DFT results

With PET-OMAD-S (machine-learned potential), we obtain for ordered Sn<sub>0.5</sub>Ge<sub>0.5</sub>SeS in No. 10 (remark: doubtful: it includes the strain energy of another functional's geometry) an energy of mixing ΔE<sub>mix</sub> (reference states: SnGeSe<sub>4</sub> and SnGeS<sub>4</sub>, both in space group P2/m) of -0.117 meV/atom.